Formula & System & Functional & Remark & Result \\
\hline
loss of one Cl atom from adsorbed MoCl4 to the Mo(110) surface, leaving MoCl3* and Cl*, at a CH3 precoverage of 7.1 per nm² & in-plane cell area 1.12 nm² & rev-vdW-DF2 & this method missed its lab check on clean surfaces' barriers & barrier height from the adsorbed reactant to the transition state 0.63 eV; transition-state energy referenced to the vapor-phase reactant -1.68 eV; change in apparent activation energy relative to the clean surface, both measured from the gas phase 3.90 eV \\
reaction Ru(acac)* → Ru* + acac* on Ru(0001) & acac: acetylacetonate & RPBE//rev-vdW-DF2 & - & barrier height from the adsorbed reactant to the transition state 1.43 eV \\